Computed values

According to DFT-r2SCAN, DyMgPd [P-62m, hexagonal] has an average volume of dysprosium atoms by Bader partitioning of 18.9 Å3, an average volume of magnesium atoms by Bader partitioning of 7.9 Å3 and an average volume of palladium atoms by Bader partitioning of 37.4 Å3.

According to DFT-r2SCAN, Mg3PtIn [C2/m, monoclinic] has an average volume of magnesium atoms by Bader partitioning of 7.4 Å3, an average volume of platinum atoms by Bader partitioning of 39.5 Å3 and an average volume of indium atoms by Bader partitioning of 40.4 Å3.

At the r²SCAN+rVV10 level, C6H10NO5P [P-1, triclinic] shows an average volume of carbon atoms by Bader partitioning of 9.9 Å3, an average volume of hydrogen atoms by Bader partitioning of 3.9 Å3, an average volume of phosphorus atoms by Bader partitioning of 2.9 Å3, an average volume of oxygen atoms by Bader partitioning of 16.7 Å3 and an average volume of nitrogen atoms by Bader partitioning of 12.7 Å3.

At the DFT-r2SCAN level, dipotassium tungstate [C2/m, monoclinic] shows an average volume of potassium atoms by Bader partitioning of 19.8 Å3, an average volume of tungsten atoms by Bader partitioning of 12.1 Å3 and an average volume of oxygen atoms by Bader partitioning of 19.0 Å3.

According to r²SCAN+rVV10, C8H10N6O2 [P21/c] has an average volume of carbon atoms by Bader partitioning of 7.7 Å3, an average volume of hydrogen atoms by Bader partitioning of 5.4 Å3, an average volume of oxygen atoms by Bader partitioning of 17.1 Å3 and an average volume of nitrogen atoms by Bader partitioning of 13.6 Å3.

According to DFT-r2SCAN, CdSc2S4 thiospinel has an average volume of cadmium atoms by Bader partitioning of 20.4 Å3, an average volume of scandium atoms by Bader partitioning of 10.1 Å3 and an average volume of sulfur atoms by Bader partitioning of 28.9 Å3.

According to DFT-r2SCAN, BiSb3O9 [P2_1/m, monoclinic] has an average volume of bismuth atoms by Bader partitioning of 16.7 Å3, an average volume of antimony atoms by Bader partitioning of 9.1 Å3 and an average volume of oxygen atoms by Bader partitioning of 13.5 Å3.

At the DFT-r2SCAN level, YCoAl3 [Pnma, orthorhombic] shows an average volume of yttrium atoms by Bader partitioning of 16.7 Å3, an average volume of cobalt atoms by Bader partitioning of 29.6 Å3 and an average volume of aluminum atoms by Bader partitioning of 13.4 Å3.